Calculated properties

Crystal	System	Method	Remark	Result
amorphous indium-zinc oxide (1:2 In:Zn)	In atom (bonded to 6 O; 3.69 Å from the defect) at an O vacancy holding two H (charge +2; as one H on metal and a hydroxyl; the missing O was bonded to 2 In and 2 Zn; nearest metals Zn at 1.9 Å, In at 2.0 Å, In at 2.3 Å, Zn at 3.0 Å and Zn at 3.5 Å)	LAK on r2SCAN geometries	such values missed their lab check, which had only other elements; a learned potential made the glass	QCC C_Q for In-115 266 MHz
β-Si3N4 (0001) surface with NH2 and NH densities of 6.0 and 6.0 nm⁻², respectively	reaction N-H* + Ta(NMe2)5 → N-Ta(NMe2)4* + HNMe2 (first ligand exchange), periodic surface cell, 1.50 nm²	r2SCAN+rVV10	not checked against measurements	precursor-state adsorption energy before reaction (negative = bound) -0.73 eV; E(separated products) − E(separated reactants) -0.21 eV; reaction energy excluding product desorption (separated reactants to adsorbed products) 0.33 eV
reaction Al(hfac)* → Al* + hfac* on Ir(111)	hfac: hexafluoroacetylacetonate	harmonic transition-state theory on r2SCAN+rVV10//rev-vdW-DF2	the same calculation in rev-vdW-DF2 missed its lab check on barriers	log₁₀ of the forward rate constant kf (s⁻¹) at 200 °C -4.7; log₁₀ of the forward rate constant kf (s⁻¹) at 300 °C -1.7; log₁₀ of the forward rate constant kf (s⁻¹) at 400 °C 0.5; log10 kb (s⁻¹ per site, unit coverages) at 300 °C 9.6
gas-phase negative ion formation via e⁻ + CoH2F → CoHF + H⁻	-	PBE0-D3(BJ)//ωB97X-D3(BJ)	not checked against measurements; a ground state's spin is unsure; a species has a lower, rearranged form	Eth (thermochemical, 0 K) -0.16 eV